C4H8Br4STe (space group P-1) | HSE06 | computed minimum vertical gap between the valence and conduction bands 2.71 eV | computed E_g (with SOC) 2.48 eV | computed min. direct gap (incl. SOC) 2.51 eV
K3Mn2Br2F5 (space group I4/mmm) | HSE06 | computed minimum vertical gap between the valence and conduction bands 5.45 eV